A Zn atom (bonded to 4 O at 1.90 to 2.07 Å) in a-InGaZnO4 (low density, 5.24 g/cc) (defect-free, melt-quenched sample 4) was studied in LAK on r2SCAN geometries (remark: such values missed their lab check; a learned potential made the glass), where its nuclear quadrupole coupling constant C_Q of ⁶⁷Zn equals 16.2 MHz.